RbLi4La in P6/mmm, -3% uniaxial strain along [0001] by r2SCAN+rVV10 -> volume 36 Å³/atom
Ca1 Cu2 O4 Sr1 in P4/mmm, -3% biaxial strain parallel to (110) by AM05 -> volume 12 Å³/atom
O8 Ti2 V1 W1 in Pm by PET-OMat-S (machine-learned potential) -> volume 11 Å³/atom
Co1 Ga1 Pd4 in Pnma by PBE -> volume 15 Å³/atom